Simulation summary

We ran r²SCAN on FeNi3P2 [Ibam] and found that its DOS at the Fermi level is 0.26 per eV per atom. We ran r²SCAN on ScHf4Zr3N8 [R-3m] and found that its DOS at the Fermi level is 0.30 per eV per atom. We ran r²SCAN on PuIr3B2 [P6/mmm] and found that its DOS at the Fermi level is 0.32 per eV per atom. We ran r²SCAN on CaAgAu2Ga2 [P-3m1] and found that its DOS at the Fermi level is 0.30 per eV per atom. We ran r²SCAN on YRhAg2 [P4/mmm] and found that its DOS at the Fermi level is 0.25 per eV per atom. When La2RhAu [R-3m] is calculated with r²SCAN, the DOS at the Fermi level is 0.49 per eV per atom. When NaLi2PuBi2 [P-3m1] is calculated with r2SCAN+rVV10, the DOS at the Fermi level is 0.11 per eV per atom. When SrFeAl4 [Pmma] is calculated with r²SCAN, the DOS at the Fermi level is 0.31 per eV per atom.